Computed values

* amorphous SiO2 with 4.1 OH per nm², reaction Mo(MeCp)(CO)2(NO) → Mo(MeCp)(CO)(NO)* + CO (Mo(MeCp)(CO)2(NO) = dicarbonyl(methylcyclopentadienyl)(nitrosyl)molybdenum) at a full inhibitor layer of acetic acid (bound by AcOH + OH* → C2H3O2* + H2O; 3.4 per nm²), 1.45 nm² cell, gas at 10 Pa: transition-state theory on HSE06-D3(BJ)//r2SCAN+rVV10 (remark: not checked against measurements; an unconfirmed saddle; one patch of a glass that a learned potential made; the slab has a lower form; with estimated vibrations) log10 of the rate constant from the adsorbed state in s⁻¹ at 250 °C -7.2
* bare (110) face of tungsten, tetrakis(dimethylamido)hafnium adsorbed on a full inhibitor layer of butyltrihydroxysilane (bound by Si(nBu)(OH)3 → SiC4H11O3* + ½ H2; 5.4 per nm²), 1.48 nm² supercell: rev-vdW-DF2//r2SCAN+rVV10 (remark: not checked against measurements) molecular E_ads, negative for exothermic adsorption -0.49 eV